| crystal | symmetry | system | functional | bulk modulus K [GPa] | expt. |
|---|---|---|---|---|---|
| InGaAlP3 (indium gallium aluminum phosphide) | Cm | - | MACE-MPA-0 (machine-learned potential) | 80 | - |
| Al6GaSbAs6 | Cm | - | PET-MAD-S 1.6 (machine-learned potential) | 64 | - |
| NbCo3 | Pm-3m | on the lattice of NbRu3 | DFT (PBEsol) | 83 | - |
| NiAs-type MgTe | P63/mmc | - | DFT (PBE) | 46 | - |
| wurtzite AlSb | - | - | revPBE+D3(BJ) | 58 | AlSb (F-43m): bulk modulus = 59.3 GPa (single crystal, 300 K) |
| intermetallic TaWIr2 | P4/mmm | - | MACE-MPA-0 (machine-learned potential) | 317 | - |
| Ba3BPO3 | P63/mmc | - | DFT (PBEsol) | 49 | - |
| Ca2MgTeO6 | Fm-3m | - | DFT (r2SCAN) | 143 | - |
| WMo2N3 (tungsten molybdenum nitride) | C2/m | - | DFT (PBEsol) | 392 | - |
| intermetallic LiAuGa2 | Fm-3m | - | DFT-LDA | 86 | - |
| WMoTe4 (tungsten molybdenum telluride) | P-6m2 | - | r2SCAN+D3(BJ)-ATM | 38 | - |
| intermetallic CoInSn2 | P-6m2 | - | MACE-MPA-0 (machine-learned potential) | 60 | - |